| Compound | System | Method | Remark | Energy of formation [eV] |
|---|---|---|---|---|
| NbGeTe4 | point defect V_{Te}^× (next to 2 Nb and 3 Te) in a sheet, supercell size: 36 atoms, reference: pure elements | rMS-RPBEl | doubtful: it includes the strain energy of another functional's geometry | 1.00 |